GeSi5 [Imm2], +2.4% shear strain between [100] and [001] by DFT (PBEsol) => hole mass (harmonic mean over directions) 0.204 m_e, energy relative to the unstrained cell 2.637 meV/atom, shear stress 1.714 GPa
CsCu$_3$S$_2$ [P$\bar{3}$m1, #164] by WC => hole mass (harmonic mean over directions) 0.731 m_e
B1 cesium iodide by PW91 => hole mass (harmonic mean over directions) 1.181 m_e
Ba$_2$SrTi$_3$O$_9$ [Amm2, #38], +1.6% biaxial strain in the (001) plane by DFT (PBEsol) => hole mass (harmonic mean over directions) 1.215 m_e, energy relative to the unstrained cell 6.460 meV/atom, mean in-plane stress, positive in tension 5.368 GPa
Na$_2$H$_2$OSe [Pm, #6], at 8 GPa by PBE+D3(BJ) => hole mass (harmonic mean over directions) 0.731 m_e
KLiTa2O6 [R32] by DFT (r2SCAN) => hole mass (harmonic mean over directions) 2.166 m_e
NaLiGa$_2$Se$_4$ [C222$_1$, #20] by DFT (PBE) => hole mass (harmonic mean over directions) 1.414 m_e
LiBiO3 [R-3] by r2SCAN+D4 => hole mass (harmonic mean over directions) 2.585 m_e
Sc$_7$GaN$_8$ [P2/m, #10] by DFT (PBE) (remark: doubtful: the gap is so narrow that the bands may be inverted) => hole mass (harmonic mean over directions) 0.372 m_e
MgHf$_2$O$_5$ [Cmcm, #63], at 2.5 GPa by DFT-LDA (remark: doubtful) => hole mass (harmonic mean over directions) 0.996 m_e
Pt$_3$ZnO$_6$ [Cmmm, #65] by DFT (r2SCAN) (remark: doubtful) => hole mass (harmonic mean over directions) 0.832 m_e
MgCdZn$_2$O$_4$ [Pm, #6], +1% uniaxial strain along [001] by PBE+D3 => hole mass (harmonic mean over directions) 0.535 m_e
SnGe5N8 [R-3m], -1.6% biaxial strain in the (11-20) plane by DFT (PBEsol) (remark: doubtful) => hole mass (harmonic mean over directions) 1.088 m_e
Ge$_2$Ta$_2$O$_7$ [Fd$\bar{3}$m, #227] by DFT (PBE) (remark: doubtful) => hole mass (harmonic mean over directions) 2.471 m_e
Ca2CdZnO4 [Cm] by DFT (PBE) => hole mass (harmonic mean over directions) 1.020 m_e
MgCdZnO3 [Cm], at 12 GPa by DFT-LDA => hole mass (harmonic mean over directions) 0.525 m_e
ZnSnO$_2$ [P4mm, #99] by mBJ (remark: doubtful) => hole mass (harmonic mean over directions) 1.159 m_e
YSc$_2$Al$_3$N$_6$ [C2/m, #12], +2% biaxial strain in the (001) plane, other dimensions held by DFT (r2SCAN) => hole mass (harmonic mean over directions) 0.476 m_e
Cs2Ge2Cl3Br3 [Cm], +2.4% biaxial strain in the (001) plane by DFT (PBEsol) => hole mass (harmonic mean over directions) 0.057 m_e
Mg2SnTiO6 [P4mm] by DFT (PBEsol) => hole mass (harmonic mean over directions) 4.164 m_e
Hf2TiSiO8 [I-4m2] by DFT (PBE) => hole mass (harmonic mean over directions) 4.787 m_e
NaYbS$_2$ [R$\bar{3}$m, #166] by DFT (PBEsol) (remark: 4f levels left out) => hole mass (harmonic mean over directions) 0.491 m_e
SnSi$_5$C$_6$ [Pm, #6], +1.5% biaxial strain in the (001) plane by GFN1-xTB (tight binding) => hole mass (harmonic mean over directions) 0.939 m_e, energy relative to the unstrained cell 7.430 meV/atom, mean in-plane stress, positive in tension 6.694 GPa
Zn$_3$GaAlO$_6$ [R3m, #160], +1.5% uniaxial strain along [0001] by DFT (PBE) => hole mass (harmonic mean over directions) 1.159 m_e